Within PBEsol with a finer k-mesh on r2SCAN+rVV10 geometries, a zero-bias junction of FE Hf0.5Zr0.5O2(001) (Pca2_1) with O-terminated IrO2(100) on both sides (8 cation planes thick, ordered alloy, rutile IrO2 strained to fit the film, abrupt single-domain model, polarization counted from cubic fluorite, with 1/2 O added and 1/2 H added for each outermost cation at its top interface, at the bottom electrode) (remark: the same calculation in r2SCAN+rVV10 missed its lab check; sensitive to spin; includes any change in the interface's bonding) is found to have a ΔΦ_B for electrons (P away from electrode − P toward electrode) of 1.83 eV.

An O atom (neighbours Ga at 1.83 Å (which has 4 O), Ga at 1.88 Å (4 O), Ga at 1.92 Å (5 O); 2.4 Å from the defect) at an O vacancy (charge 0; the missing O was bonded to 2 In and 2 Ga; nearest metals In at 1.9 Å, Ga at 2.2 Å, In at 2.3 Å, Ga at 2.4 Å and In at 2.9 Å) in amorphous phase of In-Ga-Zn-O with 3:2:1 cation stoichiometry (1 eV smearing, energy calibration from the experimental ZnO peak position) was studied in r2SCAN with a full core hole (remark: such values missed their lab check; a learned potential made the glass), where its oxygen K-edge photoabsorption onset (defined by σ reaching 0.25 Mb) equals 532.85 eV, its intensity-weighted mean energy of the O K-edge absorption (528–548 eV) equals 538.91 eV, its location of the 1st of 3 maxima in the O K-edge absorption cross-section equals 535.4 eV, its O K-edge XAS peak position (peak 2 of 3) equals 536.9 eV and its O K-edge XAS peak energy E_peak (3rd of 3) equals 541.6 eV.

The S–Se complex (S_Si–Se_Si) in c-silicon (charge +2, C3v symmetry, atom: the defect's S, with 3 Si as neighbours) was studied in HSE06 at r2SCAN's lattice, where its Einstein wavenumber ν̃_E in the stiffest direction with the remaining atoms held fixed (supercell of 64 sites, one k-point) equals 319 cm⁻¹.

Within harmonic transition-state theory on r2SCAN+rVV10//rev-vdW-DF2, the CF2C(O)CC(CF3)O* → CF3C(O)CC(CF)O* + F* step on a θ-CuAl2(101) slab with mixed Al/Cu termination (remark: the same calculation in rev-vdW-DF2 missed its lab check on barriers; the surface itself rearranges) is found to have a log10 k_f(200 °C) in s⁻¹ of 7.8, a log10 k_f(300 °C) in s⁻¹ of 8.7, a log10 k_f(400 °C) in s⁻¹ of 9.3 and a log10 of the reverse rate constant in s⁻¹ at 300 °C, per site at unit coverages of -4.5.

Within DFT (r2SCAN), Ta on the Si site in beta-silicon nitride (charge -1, atom: Ta with 5 N at 1.95 to 2.67 Å, part of the defect) (remark: the ground state's spin is unsure) is found to have a QTAIM atomic charge of Ta in the ground state of 1.91 e.

fluorine diffusion from below toward the W(100) surface (F areal density 1.2 nm⁻², from the energetically preferred site 2.15–4.3 Å below the surface to that in the top 2.15 Å) was studied in BEEF-vdW on rescaled rev-vdW-DF2 geometries (remark: not checked against measurements), where its overall energy barrier without zero-point correction equals 0.05 eV.

a regular Al-O bond near the interface of Al2O3 on GaN(0001) (1.1 Å into the amorphous Al2O3 from interface 2, the N face, (000-1), of GaN against Al2O3, total charge 0, reaction: among the atoms of Al-O + HF, a step that breaks Al-O and O-H and forms Al-O and O-H) was studied in HISS + transition-state theory with a kT/h prefactor (remark: one path at one site in one model; a more direct path may be much lower; not checked against measurements), where its order of magnitude, log10(k/s⁻¹), of the forward rate with zero-point vibrational energy correction at 125 °C equals -19.0, its order of magnitude, log10(k/s⁻¹), of the forward rate with zero-point vibrational energy correction at 400 °C equals -5.7, its log10(k_rev/s⁻¹) with zero-point energy correction at 125 °C equals -13.7 and its log10(k_rev/s⁻¹) with zero-point energy correction at 400 °C equals -2.6.

Within harmonic transition-state theory on rev-vdW-DF2, the reaction Al(Me-amd)I2* → AlI2* + Me-amd* on Al/Cu-terminated η2-CuAl(001) (axes b < c < a) (Me-amd: N,N'-dimethylacetamidinate) (remark: this method missed its lab check on barriers) is found to have a log10 k_f(200 °C) in s⁻¹ of 7.2, a log10 k_f(300 °C) in s⁻¹ of 8.4, a log10 k_f(400 °C) in s⁻¹ of 9.2, a log10 of the reverse rate constant in s⁻¹ at 300 °C, per site at unit coverages of 9.1 and a log10 of the reaction probability per incident gas molecule at 300 °C of 0.0.